| Crystal | Symmetry | Case | Method | Remark | Result |
|---|---|---|---|---|---|
| CoNi(010) slab | Pnma | 7.9-Å-thick slab | DFT-HSE06 | - | N(E) within ~0.2 eV of EF 0.261 states/eV per atom; spin polarization around the Fermi energy -2.32 %; maximum spin magnetic moment on a single atom 2.191 μB |
| HfSi₂C₃ | P3m1 | In dopant on a Si site (InSi) (site 3 of 4), 1 of 16 replaced | DFT-r2SCAN | - | a 3.250 Å; unit cell dimension c 16.24 Å; average distance from the impurity site to the 4 nearest atoms 2.184 Å; lattice volume change on a per-atom basis 2.060 % |
| BaSnCuSe₃ | P2₁/m | - | DFT-HSE06 | doubtful: the cells may differ in a second way, such as a distortion that only some of them made, so their differences needn't come from the stated change | calculated bandgap 0.00 eV |
| NbMoAs₄ | P2/m | - | MACE-MPA-0 (machine-learned potential) | - | V/N 17.6 Å^3/atom |
| MgCuP(101̄0) slab | P6̄2m | 16.3-Å-thick slab | DFT-HSE06 | doubtful | conduction band minimum below the vacuum level 2.73 eV |
| CoS2Cl2 | C2/m | - | DFT-HSE06 | - | calculated largest energy gap near the Fermi level 1.415 eV; calculated E_gap (HOMO-LUMO) 1.415 eV |
| TiPd₂(001) slab | I4/mmm | 12.9-Å-thick slab | DFT (LDA) | - | N(E) within ~0.2 eV of EF 0.898 states/eV per atom |
| NbRh | P4/mmm | - | DFT-PBEsol | - | N(E) within ~0.4 eV of EF 0.832 states/eV per atom |
| MgLaPt | P4/nmm | - | DFT-r2SCAN | - | N(E) within ~0.2 eV of EF 0.637 states/eV per atom |
| TiV₅Mo₂ | I4/mmm | - | HISS | - | V/N 14.0 Å^3/atom |
| K₂ZrTaO₆ | Fm3̄m | Sn dopant on a Zr site (SnZr), 1 of 4 replaced | DFT-r2SCAN | - | N(E) within ~0.4 eV of EF 0.483 states/eV per atom |
| Rb3KGa4H4 | Pm | - | SevenNet-l3i5+D3(BJ) (machine-learned potential) | - | V/N 22.6 Å^3/atom |